First-principles data

DFT (PBEsol) predicts that a free-standing 0.44 nm diameter [111] nanowire of Pt (Fm-3m) (7 atoms per repeat) (remark: this method missed its lab check on elements' work functions) has a Φ of 5.18 eV.